DFT results

orthorhombic palladium platinum telluride PdPtTe2 (Pmmm), silver substitutional on palladium, doped with 25% silver; DFT (PBEsol); density of states within about 0.4 eV of the Fermi level 0.269 states/eV per atom
O1-CoO2; LDA+U; density of states within about 0.4 eV of the Fermi level 0.116 states/eV per atom; spin polarisation near the Fermi level -54.28 %; largest spin moment on one atom 1.060 μB
TiNbAlC (P-3m1), neutral Ti vacancy, 32-atom cell; r2SCAN meta-GGA; density of states within about 0.4 eV of the Fermi level 0.513 states/eV per atom
trigonal tantalum tungsten molybdenum nitride TaWMo2N4 (P3m1), neutral missing tantalum atom, 32-atom supercell; DFT (PBE); density of states within about 0.4 eV of the Fermi level 0.337 states/eV per atom
orthorhombic ordered W0.75Mo0.25Si2 (Pmmm), neutral missing tungsten atom (site 2 of 2), 24-atom supercell; r2SCAN meta-GGA; density of states within about 0.4 eV of the Fermi level 0.133 states/eV per atom
tetragonal titanium niobium oxide TiNbO4 (I-4m2), hafnium substitutional on titanium, 1 of 5 replaced; DFT (PBEsol) (remark: doubtful); density of states within about 0.4 eV of the Fermi level 0.478 states/eV per atom; spin polarisation near the Fermi level 44.38 %
Cu3Au-type Pt3Cd, lead substitutional on cadmium, 1 of 8 replaced; optB88-vdW; density of states within about 0.4 eV of the Fermi level 0.805 states/eV per atom
monoclinic Ti5CP4 (C2/m), neutral missing phosphorus atom (site 1 of 2), 30-atom supercell; DFT (PBEsol); density of states within about 0.4 eV of the Fermi level 0.539 states/eV per atom